Task: estimate the r2SCAN-L result for Zn<sub>2</sub>YSi<sub>2</sub> in P4/mmm, tetragonal.
Answer: volume 17.4 Å³ per atom